First-principles data

Ni5Ir (space group P-62m), under an applied pressure of 16 GPa | GGA-PBEsol | net magnetic moment μ 0.59 μB per atom
Sr3Zn6Al3PbGe2 (space group Fmm2) | PET-OMat-S (machine-learned potential) | bulk modulus B0 48 GPa